Calculated properties

According to r2SCAN on PBEsol geometries, S randomly substituted for Al in cubic Al [Fm-3m] (5.8 for every 100 atomic sites of the perfect crystal) (remark: many defects may have changed form on relaxing) has an approximate Al share of the projected DOS at the Fermi level of 91 % and an approximate S share of the projected DOS at the Fermi level of 9 %. According to r2SCAN on PBEsol geometries, structurally amorphous Ru65Nb35 (generated by melt quenching) (remark: a learned potential made the glass) has an approximate Ru contribution to the projected density of states at the Fermi level of 74 % and an approximate Nb contribution to the projected density of states at the Fermi level of 26 %. At the r2SCAN on PBEsol geometries level, Zn randomly substituted for Si in orthorhombic Si2Ti [Fddd] (c = 11.9/100 per lattice site, or 18% relative to Si sites only) shows an approximate Ti share of the projected DOS at the Fermi level of 80 %, an approximate Si share of the projected DOS at the Fermi level of 13 % and an approximate Zn share of the projected DOS at the Fermi level of 8 %. At the r2SCAN on PBEsol geometries level, structurally amorphous W45Si30C25 (generated by melt quenching) (remark: some light atoms bonded to each other; not fully relaxed; a learned potential made the glass) shows an approximate W contribution to the projected density of states at the Fermi level of 87 %, an approximate Si contribution to the projected density of states at the Fermi level of 7 % and an approximate C contribution to the projected density of states at the Fermi level of 6 %.